First-principles data

formula & case & functional & remark & result \\
\hline
bare NiAl (110) substrate & surface Ni atom (bonded to 6 Al and 4 Ni, and to C of the adsorbate; 0.1 Å below the adsorbate-free surface's top heavy atom; one of 2 alike) beside reacted ZnMe2 (split into CH3Zn (on Al and Ni) and CH3 (on Al and Ni)), adsorbed at an areal density of 1.08/nm² & r2SCAN ΔSCF on r2SCAN+rVV10 geometries & its lab check passed, but had no case like this; other products may be lower & binding energy of the Ni 2p3/2 photoemission line (zero at the Fermi level, calibrated using one measured line) 852.59 eV; Ni 2p3/2 CLS relative to the substrate component -0.29 eV; ΔBE_initial(Ni 2p3/2) vs. substrate peak -0.21 eV; final-state contribution to the Ni 2p3/2 core-level shift relative to the substrate peak -0.08 eV \\
bare (010) surface of NiSi (space group Pnma, b < a and b < c) & surface Ni atom (bonded to 4 Si, and to 2 C of the adsorbate; 0.2 Å above the adsorbate-free surface's top heavy atom) beside intact adsorbed benzene, adsorbed at an areal density of 0.89/nm² & r2SCAN ΔSCF on r2SCAN+rVV10 geometries & its lab check passed, but had no case like this; the thin slab distorts; the surface is metastable, as it has a lower form; its calibration, in a metal, may not carry over & binding energy of the Ni 2p3/2 photoemission line (zero at the Fermi level, calibrated using one measured line) 853.17 eV \\